Simulation summary

1. gaseous SrBr2⁻, doublet, anion of: strontium dibromide: ωB97X-D3(BJ) centre-to-ligand Sr–Br distance 2.817 Å, angle subtended at Sr by two Br atoms 121 degrees